DFT results

- CoWF6 (R-3): HSE06 net magnetic moment 0.12 μB/atom
- NiAu3 (P4/mmm), -1.5% biaxial strain in the (001) plane: r2SCAN+rVV10 volume 15.4 Å³/atom
- diindium pentatelluride(I): PET-MAD-S 1.6+D3(BJ) (machine-learned potential) (remark: doubtful) shear modulus (Hill average) 9.54 GPa, Young's modulus (Hill average) 24.51 GPa, Poisson's ratio (Hill average) 0.285
- RbAlSi (P6_3/mmc): PBEsol (remark: without LO-TO splitting) highest zone-center phonon frequency 436 cm-1
- Cu4InAu3Sn4 (I-42m): SevenNet-0 (machine-learned potential) formation energy -0.03 eV/atom
- Ca4PAsI2 (P2/m): HISS+SOC computed band gap 2.52 eV
- Ti2MoSb (P4/mmm): MACE-MPA-0 (machine-learned potential) volume 17.1 Å³/atom
- potassium hexafluoroniobate (Fm-3m): HSE06 density 2.152 g/cm³, mean distance to the nearest neighbour 1.992 Å, lattice constant a 9.122 Å, mean distance from the K site to its 6 nearest neighbours 2.665 Å
- BiSbSeTe2 (P2/m): HSE06+D3(BJ) formation energy -0.26 eV/atom
- LiHfPtGa (F-43m): PBEsol formation energy -0.85 eV/atom
- Pb3Zn2S4Te (R3m): PET-MAD-S 1.6 (machine-learned potential) volume 30.0 Å³/atom
- Mg2ScWO6 (R3): r²SCAN formation energy -2.87 eV/atom
- Sc2GeSb2Te7 (P-3m1): r2SCAN+rVV10 formation energy -0.62 eV/atom
- Cs6OTe2 (P-3m1): PBEsol (remark: doubtful: two programs disagree under PBEsol) hole mass (harmonic mean over directions) 1.159 m_e
- Lu2CrO6 (I-42m): r²SCAN (remark: without LO-TO splitting) highest zone-center phonon frequency 981 cm-1
- ordered Mg0.25Cd0.75Se (P-43m): r²SCAN (remark: without LO-TO splitting) highest zone-center phonon frequency 275 cm-1